DFT results

With r2SCAN ΔSCF on r2SCAN+rVV10 geometries, we obtain for a C atom (bonded to H, 2 C and Ru; C-C 1.50 to 1.51 Å, C-Ru 2.14 Å) of intact adsorbed RuCp2 on clean RuAl(110) (adsorption density 1.00 nm⁻²) (remark: its lab check passed, but had no case like this; partly dissociated, with a bond stretched by over 18%; at best metastable, as a reacted form is lower) a C 1s BE (vs. EF, one-point calibration to experiment) of 283.85 eV. With DD-PBE0 on HSE06 geometries, we obtain for the Zr_Al–Ti_Al pair in AlN (charge 0, spin 1, about Cs symmetry, nucleus: Al with 4 N at 1.86 to 1.89 Å, 5.46 Å from the atom with the most spin, mean of 2 alike) (remark: the ground state is unsure; the isotropic part lacks core polarization) an a_iso(²⁷Al) of 5.80 MHz and a ²⁷Al dipolar hyperfine coupling b (A∥ = a_iso + 2b) of 0.47 MHz.